Ge1 Mg4 O8 Si1 [P3m1] by revPBE → formation energy from the elements -2.45 eV per atom
Ge3 Mo1 Si3 W2 [Cm], +1.5% uniaxial strain along [001], other dimensions held by PBEsol → theoretical band-gap energy 0.00 eV
Cd1 Te1, at 2 GPa by PBEsol (remark: doubtful) → relative permittivity εr (electronic contribution, averaged over directions) 9.086; vs lab value: Cd1 Te1 (zincblende, F-43m) at ambient pressure: electronic permittivity 7.1 (300 K)
delta-ZrH2 by PBE → DOS within ~0.2 eV of EF 0.469 states/eV per atom, mean Fermi speed 2.557 10⁵ m/s
Nb1 S5 Ta1 [P1] by r²SCAN → electron effective mass 0.64 m₀
In6 O12 W1 [R-3], -1.5% biaxial strain in the (0001) plane by PBEsol → ε⊥ (normal to the (0001) plane) 1.403 %
Mo1 P1 Ti1 [Pmn2_1] by PET-MAD-S 1.6 (machine-learned potential) → atomic volume 14.3 Å^3/atom
Au6 Cs4 S5 [P31m], -0.5% uniaxial strain along [11-20] by PBE+D3(BJ) → theoretical min. direct gap 2.315 eV
Ru [Fm-3m] by PBE → DOS within ~0.2 eV of EF 1.122 states/eV per atom, mean Fermi speed 6.610 10⁵ m/s
Bi1 Sb1 Se1 Te2, freestanding sheet, +1% biaxial strain in its plane by PBE → ⟨dNN⟩ 3.043 angstrom, out-of-plane distance between the outermost atoms 7.118 angstrom, d_min(Se–first shell) 3.058 angstrom, largest Se–ligand distance in the first coordination shell 3.121 angstrom
orthorhombic La2Ti2O7 [Cmc2_1], +1.2% shear strain between [010] and [100] by r²SCAN → elastic strain energy 0.448 meV per atom, σ_shear 0.906 GPa
Co1 Fe1 Mn1 [P3m1] by LDA → DOS within ~0.2 eV of EF 1.382 states/eV per atom, mean Fermi speed 2.943 10⁵ m/s